DFT results

formula & symmetry & case & functional & result \\
\hline
SnBi$_{2}$ZrO$_{6}$ & #146 & shear strain of +3% between the [0001] and [1$\bar{1}$00] directions & DFT (r2SCAN) & calculated lowest direct band-gap energy E$_{dir}$ 2.298 eV \\
NbSi$_{3}$C$_{4}$ & #38 & P = 6 GPa & BEEF-vdW & calculated band gap E$_{g}$ 0.00 eV \\
Hg3GeO4 & P1 & +1.5% biaxial strain in the (100) plane & MACE-MPA-0+D3(BJ) (machine-learned potential) & mean atomic volume 18.3 Å³/atom \\
HfTiCSi & Pm & +3% biaxial strain in the (100) plane & DFT (PBEsol) & mean atomic volume 14.4 Å³/atom \\
NbCoSi & #216 & - & DFT (r2SCAN) & E$_{form}$ -0.64 eV atom⁻¹ \\
C$_{4}$H$_{9}$NO$_{2}$Te & #2 & - & r2SCAN+D3(BJ)-ATM & calculated lowest direct band-gap energy E$_{dir}$ 3.115 eV \\
CaIn2SrCl6 & R3 & - & DFT (r2SCAN) & CBM effective mass 0.81 m_e \\
TaSn3S5Te3 & P3m1 & - & rev-vdW-DF2 & mean atomic volume 24.8 Å³/atom \\
NbNi$_{2}$Si & #225 & - & rSCAN & E$_{form}$ -0.35 eV atom⁻¹ \\
Zr2BN & Cmcm & - & rev-vdW-DF2 & density of states N(E) averaged over approximately E$_{F}$ ± 0.2 eV 0.294 states/eV per atom \\
SiSe & C2/m & - & DFT-LDA & density of states N(E) averaged over approximately E$_{F}$ ± 0.2 eV 0.075 states/eV per atom \\
Ti$_{3}$Si$_{5}$C$_{8}$ & #156 & ε$_{biax}$ = -1% in the (11$\bar{2}$0) plane & MACE-MPA-0 (machine-learned potential) & mean atomic volume 11.4 Å³/atom \\
Fe$_{3}$Zn & #225 & - & DFT (r2SCAN) & E$_{form}$ 0.04 eV atom⁻¹ \\
Pt$_{3}$Pd$_{2}$Cu & #164 & - & DFT (r2SCAN) & density of states N(E) averaged over approximately E$_{F}$ ± 0.2 eV 1.451 states/eV per atom \\
Ni$_{5}$CuAl$_{4}$ & #123 & - & DFT (r2SCAN) & mean atomic volume 11.5 Å³/atom \\
V$_{5}$W$_{3}$Pd$_{4}$ & #107 & ordering with I4mm symmetry, 67% of pairs unlike & DFT (PBEsol) & mean atomic volume 14.2 Å³/atom \\